DFT results

Ru(0001), with a quarter layer of O in hcp hollows (2×2), surface Ru atom (bonded to O and 9 Ru, and to I of the adsorbate; 1.1 Å below the adsorbate-free surface's top heavy atom; one of 3 alike) beside reacted HI (split into I (on Ru) and H (on Ru)), coverage 0.99 per nm² | PBEsol ΔSCF on r2SCAN+rVV10 geometries (remark: its lab check passed, but had no case like this; other products may be lower) | Ru 3d5/2 binding energy (referenced to the Fermi level, calibrated to one measured line) 280.15 eV | Ru 3d5/2 binding energy shift relative to the substrate peak 0.16 eV